DFT results

1. Sr in Im-3m: rSCAN theoretical bandgap 0.00 eV [observed: Sr (phase not stated): band gap = 0 eV (metallic, no gap)]
2. Sn2CuAu5 in Pmm2: PBE theoretical bandgap 0.00 eV